According to RPBE + transition-state theory with r2SCAN vibrations, a native tungsten interstitial in WSi₂ (tungsten silicide) [I4/mmm] (remark: the same calculation in r2SCAN missed its lab check on diffusion in compounds; its lowest form is W on Si's site plus Si interstitial; a lower path may exist) has a log10 of the basal-plane defect diffusion coefficient in cm²/s at 300 °C of -15.6.